Within RPBE//rev-vdW-DF2, Al(C2H5)2(iPr-amd) adsorbed on Al-terminated Ni2Al3(10-11) (iPr-amd: N,N'-diisopropylacetamidinate) (remark: the same calculation in rev-vdW-DF2 missed its lab check; some starts fell apart, so it may be short-lived) is found to have an adsorption energy E_ads (negative = bound) of 0.73 eV and a formation energy w.r.t. Al(s) + CH4(g) + NH3(g) + H2(g) of 11.30 eV.
The reaction SiH4(g) → SiH3* + H* (dissociative adsorption; SiH3 goes to the Ga atom and H to the Sb atom) at two bonded surface atoms (bare Ga and bare Sb) on clean (110) surface of GaSb (1.58 nm² cell) was studied in transition-state theory on ωB97M-V//r²SCAN+rVV10 (remark: r2SCAN+rVV10 missed its lab check on barriers), where its log10 of the reaction rate per free site in s⁻¹ from the gas at 1 Torr and 400 °C equals -4.7, its log10 of the reaction rate per free site in s⁻¹ from the gas at 1 Torr and 550 °C equals -3.1, its log10 of the reaction rate per free site in s⁻¹ from the gas at 1 Torr and 700 °C equals -2.0, its log10(k/s⁻¹) from the adsorbed state at 400 °C equals 1.8, its log10(k/s⁻¹) from the adsorbed state at 550 °C equals 3.7 and its log10(k/s⁻¹) from the adsorbed state at 700 °C equals 5.0.
Si_Zn-Cu_Zn in ZnO (charge +2, spin 1/2, about C1 symmetry, nucleus: Si with 4 O at 1.64 to 1.67 Å, part of the defect, 3.54 Å from the atom with the most spin) was studied in HSE06 (remark: the isotropic part lacks core polarization), where its smallest-magnitude principal value of the ²⁹Si hyperfine tensor equals 0.40 MHz, its ²⁹Si A-tensor principal component of second-largest magnitude equals 0.44 MHz and its ²⁹Si HF tensor principal value Aii (largest in magnitude) equals -0.47 MHz.
Within r2SCAN, Sn diffusing interstitially in Ta2AlC in P63/mmc, No. 194 (remark: not checked against measurements) is found to have an Em in the (001) plane of 1.04 eV, an Em (3D), upper bound of 10.77 eV and a solution energy at the highest saddle point, relative to bulk Sn of 3.91 eV.
Within RPBE//rev-vdW-DF2, the reaction SiClN(C(CH3)(NCH(CH3)2))(CH(CH3)2)* → SiN(C(CH3)(NCH(CH3)2))(CH(CH3)2)* + Cl* on Co/Si-terminated CoSi2(110) (remark: an earlier saddle may be higher; no saddle was found on the path) is found to have a barrier along the proposed path, relative to the adsorbed reactant of 0.21 eV.
Within r²SCAN+rVV10, Y,P-codoped polar orthorhombic Hf0.5Zr0.5O2 (Pca2₁) with 3.12% Y and 3.12% P on the cation sites (stress-free, one quasi-random Hf15Zr15YPO64 cell, uniform polarization reversal with oxygen crossing the cation planes, through Pbcm) (remark: not checked against measurements) is found to have an energy barrier to polarisation reversal, ΔEb of 155.8 meV per formula unit, an energy difference between the reversed and initial states at fixed dopant positions of 6.0 meV per formula unit and a Psp (half the switching charge along c) of 74.2 μC cm⁻².
Within PBE0-D3(BJ)//ωB97X-D3(BJ), the gas-phase dissociation Ti(GeH3)(NMe2)3 → Ti(NMe2)3 + GeH3 (remark: not checked against measurements) is found to have an energy required to break the bond at T = 0 K of 2.46 eV.
Within HSE06, a silicon vacancy (V_Si) in the vicinity of the Si(001)-Si2N2O interface (5.0 Å into the Si from interface 2, at a site bonded to 4 Si) (remark: one site in one model; its rebonding leaves an atom further out short of a bond; this method missed its lab check) is found to have a Fermi contact coupling of 29Si at the atom carrying the most spin, charge state +1 of -245.7 MHz.
Within binary-encounter-Bethe (BEB) theory on G0W0 levels//ωB97X-D3(BJ), gaseous Mg(OH) (name: hydroxomagnesium) (remark: not checked against measurements) is found to have a total ionization cross section at an incident electron energy of 8 eV of 0.104 Å², a total ionization cross section at an incident electron energy of 10 eV of 0.632 Å², a total ionization cross section at an incident electron energy of 12 eV of 1.31 Å², a total ionization cross section at an incident electron energy of 15 eV of 2.25 Å², a total ionization cross section at an incident electron energy of 20 eV of 3.46 Å² and a total ionization cross section at an incident electron energy of 30 eV of 4.73 Å².
freestanding 1T-SnSe2 monolayer with one Pt adatom was studied in rev-vdW-DF2 (remark: the adatom has sunk in, nearly as a split interstitial; such values missed their lab check), where its (2+/+) defect level above the top of the valence band equals -0.29 eV, its (2+/+) defect level below the bottom of the conduction band equals 1.00 eV, its charge-state transition energy E(+2/+1) on the absolute vacuum scale equals -6.46 eV, its (+/0) defect level above the top of the valence band equals 0.13 eV, its (+/0) defect level below the bottom of the conduction band equals 0.58 eV and its charge-state transition energy E(+1/0) on the absolute vacuum scale equals -6.04 eV.
Within HSE06-D3(BJ)//r²SCAN+rVV10, the reaction Hf* + F* + SiCl4(g) → HfCl* + SiFCl3(g) at a top Hf atom (originally bonded to 6 F; already out on the surface, 6.3 Å from its lattice site) on fluorine-terminated m-HfO2(-111) with a F surface density of 18.3 nm⁻² (in a rebuilt form of the surface, 1.31 nm² cell) (remark: not checked against measurements; the surface has many rebuilt forms, and lower ones may exist; the surface is metastable, as it has a lower form) is found to have a ΔE_uptake of the ligand of -0.31 eV.
Ge (Fd-3m) with Pb on 0.781% of the Ge sites (3.4×10²⁰ cm⁻³) (periodic array of neutral dopants, at the undoped r2SCAN lattice, no spin-orbit coupling, conduction band edge taken at L) was studied in LAK on r²SCAN geometries (remark: not checked against measurements), where its Γ-valley energy relative to the conduction band minimum in the undoped host equals 0.032 eV, its doping-induced change in the conduction valley offset EΓ − Ec equals 0.002 eV, its height of the valley at 0.81 of the Γ-to-X distance above the bottom of the conduction band in the pure host equals 0.300 eV and its Δ-valley shift with respect to the CB edge due to doping (valley at 0.81 of Γ→X) equals 0.000 eV.